Task: estimate the HSE06 + a hydrogenic model with r²SCAN's band mass result for the point defect Br_S in triclinic ordered GeSe0.75S0.25 (P-1) (atomically ordered alloy) (remark: this method missed its lab check).
Answer: (0/+1) charge transition level above the VBM 1.45 eV and (0/+1) charge transition level below the CBM 0.01 eV

Q: What does HSE06 on r²SCAN geometries give for an O atom (bonded to 1 Ga and 3 Zn; to 1 Ga and 2 Zn without the defect; 2.97 Å from the defect) at interstitial H (charge -1; as a hydroxyl; nearest metals Zn at 2.4 Å, Zn at 2.4 Å, Zn at 2.6 Å, Zn at 2.7 Å and Zn at 3.2 Å) in gallium zinc oxide (amorphous, 1 Ga per 1 Zn) (remark: such values missed their lab check; a learned potential made the glass; metals trap two of the electrons; includes a lasting rearrangement of the glass)?
A: The ¹⁷O quadrupolar coupling constant C_Q is -2.09 MHz.

Task: estimate the HISS result for an O vacancy with added H near the interface of amorphous HfO2 on amorphous SiO2 (2.0 Å into the amorphous HfO2 from interface 1) (remark: one site in one model; the defect moves or rebonds away from this site; a lower structure may be missing; not checked against measurements).
Answer: defect passivation energy, H2 molecule reference, mid-gap Fermi level of amorphous HfO2 (negative = energy released) 0.16 eV

Task: estimate the r²SCAN-D4//ωB97X-D3(BJ) result for the gas-phase dissociation Sb(OH)(OiPr)2 → Sb(OiPr)2 + OH (remark: not checked against measurements).
Answer: BDE at 0 K 3.74 eV

Task: estimate the HSE06 hybrid DFT result for the point defect Co_Sn in rutile tin dioxide (charge +1, spin 1, about C2v symmetry, nucleus: Co with 6 O at 1.81 to 1.99 Å, part of the defect and with the most spin) (remark: not checked against measurements; the ground state is unsure).
Answer: ⁵⁹Co nuclear quadrupole coupling constant -134 MHz and η 0.43

Task: estimate the HSE06//r²SCAN+rVV10 result for initially bare amorphous Al2O3, after replacing 2.7 O per nm² by 2 Br each (1.11 nm² cell) (remark: a rebuilt layer, which a real surface needn't reach; one patch of a glass that a learned potential made).
Answer: change in the vacuum level from the unmodified surface, with potentials aligned deep in the slab 0.67 eV

Task: estimate the DD-PBE0 on HSE06 geometries result for a Ga_Si-Au_Si pair in diamond cubic silicon (charge +1, spin 1/2, about Cs symmetry, nucleus: Au with 3 Si at 2.42 to 2.44 Å and 1 Ga at 2.64 Å, part of the defect, 2.42 Å from the atom with the most spin).
Answer: spin density integrated over the atom's Voronoi cell 0.144 electrons

Task: estimate the RPBE//rev-vdW-DF2 result for Zr(CH3CH(CH2)CH3)Cp2Cl adsorbed on Al-terminated D023-ZrAl3(110) (remark: the same calculation in rev-vdW-DF2 missed its lab check).
Answer: formation energy relative to Zr(s), CH4(g), HCl(g) and H2(g) 13.18 eV

Task: estimate the PBEsol on r²SCAN+rVV10 geometries result for a polar Pca2_1 Hf0.5Zr0.5O2(001) slab between the Ta faces of two TaN(111) electrodes shorted together (8 cation planes thick, ordered alloy, rock-salt TaN strained to fit the film, abrupt single-domain model, polarization counted from cubic fluorite, with 1/2 H added for each outermost cation at its top interface, at the top electrode) (remark: the same calculation in r2SCAN+rVV10 missed its lab check; an electrode reconstructed; includes any change in the interface's bonding).
Answer: switching-induced shift of the electron injection barrier (P away from minus toward the electrode) -0.12 eV

Q: What does r2SCAN meta-GGA give for an O atom (bonded to 3 In and 1 Zn; 2.85 Å from the defect) at an O vacancy holding one H (charge -1; as H on metal; the missing O was bonded to 1 In, 1 Ga and 1 Zn; nearest metals Ga at 1.8 Å, Zn at 2.5 Å, In at 2.6 Å, Zn at 3.0 Å and In at 3.5 Å) in amorphous multicomponent oxide with In, Ga and Zn cations in a mole ratio of 4:2:3 (remark: not checked against measurements; a learned potential made the glass; it may ionize in a larger cell; metals trap two of the electrons, and in HSE06 such forms are almost never as stable as charge +1; without the cell's charged background, about 0.2 eV higher per unit of positive charge; with the core hole its sign may differ)?
A: The O 1s binding energy shift without final-state effects, relative to the O average in the defect-free film is 0.45 eV and the ΔE_B(O 1s, initial state) with respect to the same site in the defect-free cell is 0.04 eV.

Task: estimate the DD-PBE0 on HSE06 geometries result for a Si_Ga-O_P pair in zincblende gallium phosphide (F-43m) (charge +1, spin 1/2, about Cs symmetry, nucleus: Ga with 4 P at 2.36 to 2.37 Å, 3.78 Å from the atom with the most spin, mean of 2 alike) (remark: this charge is never the stable one; the isotropic part lacks core polarization).
Answer: ⁶⁹Ga isotropic hyperfine coupling 72.8 MHz and b(⁶⁹Ga) (axial hf term, A∥ = a + 2b) 3.55 MHz

Q: What does optB88-vdW//rev-vdW-DF2 give for SiH3 on Co/Si-terminated CoSi(100) with 1.3 iPr-amd nm⁻² preadsorbed (1.56 nm² cell, iPr-amd: N,N'-diisopropylacetamidinate) (remark: the same calculation in rev-vdW-DF2 missed its lab check on clean surfaces; the clean surface's cell may differ in width)?
A: The change in adsorption energy relative to the clean surface (positive = weaker binding) is -0.18 eV.

Q: What does PBEsol on HSE06 geometries give for Mg on Ti's site next to a vacancy of O in rutile TiO2 (P42/mnm) (charge -1, spin 1/2, about C1 symmetry, nucleus: O with 3 Ti at 1.88 to 2.04 Å, 2.04 Å from the atom with the most spin, mean of 2 alike)?
A: The ¹⁷O A_iso is 3.46 MHz, the ¹⁷O dipolar hyperfine coupling T (A∥ = a_iso + 2T) is -1.63 MHz and the spin density integrated over the atom's Voronoi cell is 0.010 electrons.

Q: What does r²SCAN+rVV10 on rev-vdW-DF2 geometries give for an ordered monolayer of the thiol C6H6S (R-SH → RS* + H*, R = phenyl, H* on a surface anion) on bare wurtzite ZnO(10-10) (remark: this kind of calculation missed its lab check)?
A: The coverage Γ of lowest E per molecule (tested at 2.39, 2.98 and 3.98) is 2.39 molecules/nm².

Task: estimate the ωB97M-V//ωB97X-D3(BJ) result for the gas-phase oxidative addition Mo(EtCp)2 + CH3OH → MoH(CH3O)(EtCp)2 (remark: this method missed its lab check on activation energies).
Answer: 298 K activation enthalpy for the triplet channel measured from the separated-reactant asymptote 134.6 kJ mol⁻¹

Q: What does r2SCAN meta-GGA give for cubic In2O3 (space group Ia-3) in which Ce replaces 3.12% of the In atoms (9.5×10²⁰ cm⁻³) (neutral dopant in a periodic supercell, site coordinated by 6 O, undoped r2SCAN lattice parameters, site symmetry 2, without SOC) (remark: the same calculation in HSE06 missed its lab check; another form is close in energy, and other methods may prefer it; dopant states pin the Fermi level, so the carrier count is an estimate)?
A: The Burstein–Moss shift of the undoped host at the same electron concentration in the rigid-band approximation is 0.806 eV, the optical effective mass for the same electron doping modeled by a rigid Fermi-level shift in the undoped host is 0.322 m_0 and the ħω_p (unscreened, undoped host in the RBA, equal electron density) is 1.36 eV.